Computed values

compound; space group; theory; remark; result
C₆H₈N₂S₄; P2₁/c; hybrid DFT (HSE06); -; "theoretical minimum direct energy gap 3.77 eV; theoretical band gap including spin-orbit coupling 3.53 eV"
SrAuF₆; C2/m; DFT (r2SCAN); -; "density-of-states mass of conduction electrons 3.4 m_e; N_C (300 K) 1.6e+20 per cm³; energy of the next same-spin conduction band above the lowest conduction band 0.25 eV; effective mass of holes 8.9 m_e; hole density-of-states effective mass 16 m_e; N_V (300 K) 1.5e+21 per cm³"
Sc₃HfIr₂; Pmc2₁; DFT (r2SCAN); metallic, and in good metals electrons carry most of the heat; "B/G 4.25; v_l 3.79 km/s; transverse wave speed c_T 1.60 km/s; v_m 1.81 km/s; characteristic Debye temperature Θ 199 K; minimum lattice thermal conductivity 0.53 W/(m K)"
Sc5Si2As; I4/mcm; DFT (r2SCAN); -; "Si–Si nearest-neighbor distance 2.57 Å; Sc–Si nearest-neighbor distance 2.74 Å; Sc–As nearest-neighbor distance 2.93 Å"